{"formula": "double perovskite Sr₂NdTaO₆", "case": "La substituting for Sr (La_{Sr})", "xc": "r²SCAN with HSE06 band edges", "remark": "further charges may be stable", "unpaired-electron count n_unp at a net charge of +1": 0.00, "unpaired-electron count n_unp at a net charge of 0": 1}
{"formula": "Ce₂Pt₂In(201) surface", "sg": "#127", "case": "top layer a half layer of In, then Ce", "xc": "DFT (r2SCAN)", "average surface stress (fxx + fyy)/2 (positive in tension) [N/m]": 0.8}
{"formula": "double perovskite barium manganese tungstate(100) surface", "case": "top layer MnWO₄, then O, from the bulk band edges", "xc": "r²SCAN+U", "ionization energy [eV]": 5.57}
{"formula": "Y₃Ag₂Al₇", "sg": "#166", "case": "neutral Y-site vacancy (V_{Y}), Wyckoff 6c, x = 0, y = 0, z = 0.14, yttrium-rich", "xc": "DFT (r2SCAN)", "formation energy E_f [eV]": 3.04}
{"formula": "Ta3N5", "sg": "Cmcm", "case": "Ru on Ta's site, site 8f at 0 0.13 0.56", "xc": "DD-RSH-CAM", "(1-/2-) level relative to the valence band maximum [eV]": 1.62, "(1-/2-) level's depth below the conduction band minimum [eV]": 0.73, "(2-/3-) level relative to the valence band maximum [eV]": 2.29, "(2-/3-) level's depth below the conduction band minimum [eV]": 0.06}
{"formula": "barium zirconium borate (BaZr(BO₃)₂)", "sg": "#148", "xc": "r²SCAN with HSE06 band edges", "n-type doping limit below the CBM [eV]": 1.01}
{"formula": "calcium molybdate (CaMoO₄)", "sg": "#12", "case": "(010) surface, top layer 2 O (out of 6 O), then Ca, a half layer of Mo, 4 O (out of 6 O) and Ca₂Mo₂O₄, from the bulk band edges", "xc": "DFT (r2SCAN)", "ionization energy [eV]": 7.13}
{"formula": "PbC₁₂N₄H₁₀Br₂", "sg": "#2", "xc": "r²SCAN+rVV10 with HSE06 band edges", "p-type Fermi-level pinning energy relative to the valence band maximum [eV]": 1.29}